Calculations on Sc$_{2}$In$_{2}$AlN$_{5}$ (C2/m) with r2SCAN yield a conduction-band effective mass of 0.55 m0.
With PBEsol+D3(BJ), we obtain for Ga4TeSeS2 (Cm) a conduction-band effective mass of 0.17 m0.
Calculations on a nanosheet of SnGeS$_{2}$ (P2$_{1}$/m) (2-layer) with LDA yield a conduction-band effective mass of 0.24 m0.
With PBE+D3(BJ), we obtain for β-gallium(II) sulfide a conduction-band effective mass of 0.58 m0.
Calculations on Ga$_{2}$Al$_{3}$As$_{2}$P$_{3}$ (Cm) with LDA (remark: doubtful) yield a conduction-band effective mass of 0.34 m0.
Calculations on SnGeSeTe (R3m) with PBEsol (remark: doubtful: the gap is so narrow that the bands may be inverted) yield a conduction-band effective mass of 0.11 m0.
With PBE, we obtain for In$_{2}$Al$_{2}$As$_{2}$SbP (Pm) a conduction-band effective mass of 0.04 m0.
With PBEsol, we obtain for InGa$_{4}$P$_{3}$As$_{2}$ (Cm) a conduction-band effective mass of 0.06 m0.
With PBEsol, we obtain for ScPb$_{2}$NbO$_{6}$ (Amm2) (remark: doubtful) a conduction-band effective mass of 1.02 m0.
With PBE, we obtain for Ba$_{3}$HfTi$_{2}$O$_{9}$ (P$\bar{3}$m1) a conduction-band effective mass of 0.67 m0.
Calculations on ScInO$_{3}$ (R$\bar{3}$) with PBE yield a conduction-band effective mass of 0.44 m0.
With PBEsol+D3(BJ), we obtain for a nanosheet of Ga$_{8}$Se$_{5}$S$_{3}$ a conduction-band effective mass of 0.19 m0.
Calculations on CsNaPdI$_{2}$Br$_{4}$ (I$\bar{4}$m2) with TPSS yield a conduction-band effective mass of 0.17 m0.
With PBEsol, we obtain for Fe$_{2}$SbAsS$_{2}$ (P2$_{1}$) a conduction-band effective mass of 0.98 m0.
Calculations on CdSnI2Br2 (C2/m) with GLLB-SC yield a conduction-band effective mass of 0.74 m0.
Calculations on SnSiGe2O8 (Immm) with PBE+D3(BJ) yield a conduction-band effective mass of 0.25 m0.
With PW91, we obtain for Pb$_{2}$GeSi$_{9}$C$_{12}$ (P3m1) a conduction-band effective mass of 0.66 m0.
With PBE, we obtain for WTeMo$_{2}$O$_{12}$ (Imm2) (remark: doubtful) a conduction-band effective mass of 0.55 m0.
Calculations on NaGeSiN$_{3}$ (Cm) with LDA yield a conduction-band effective mass of 0.42 m0.
Calculations on In$_{2}$Ga$_{3}$PAs$_{4}$ (R3m) with r2SCAN yield a conduction-band effective mass of 0.04 m0.
With PBEsol, we obtain for MgH$_{2}$WO$_{5}$ (P$\bar{1}$) (remark: doubtful) a conduction-band effective mass of 3.62 m0.
Calculations on a nanosheet of CdTeMoO$_{6}$ (P$\bar{4}$2$_{1}$m) (2-layer) with PBE+D3(BJ) yield a conduction-band effective mass of 1.11 m0.
Calculations on BiAsF$_{10}$ (P4/m) with LDA yield a conduction-band effective mass of 1.13 m0.
With PBE, we obtain for HfSnSi$_{2}$O$_{8}$ (P$\bar{1}$) a conduction-band effective mass of 0.37 m0.
Calculations on Pb6S3SeTe2 (P2/m) with LDA (remark: doubtful: the gap is so narrow that the bands may be inverted) yield a conduction-band effective mass of 0.13 m0.
With PBEsol, we obtain for HfSnW$_{2}$O$_{10}$ (Pm) a conduction-band effective mass of 0.91 m0.
Calculations on YScAl2N4 (Cmmm) with TPSS yield a conduction-band effective mass of 0.25 m0.
With PBEsol, we obtain for a nanosheet of Al$_{4}$InGaTe$_{2}$Se$_{4}$ (remark: doubtful) a conduction-band effective mass of 0.44 m0.
With PBE+D3(BJ), we obtain for a sheet of 2H-PbI2 (P-3m1) (2 layers) a conduction-band effective mass of 0.26 m0.
Calculations on a nanosheet of In$_{2}$TeSe (R3m) (3-layer) with PBE+D3(BJ) yield a conduction-band effective mass of 0.13 m0.
Calculations on HfZrGe$_{2}$O$_{8}$ (I$\bar{4}$m2) with PBEsol yield a conduction-band effective mass of 0.49 m0.
With r2SCAN+D3(BJ)-ATM, we obtain for a nanosheet of 3R-molybdenum disulfide (2-layer) a conduction-band effective mass of 0.43 m0.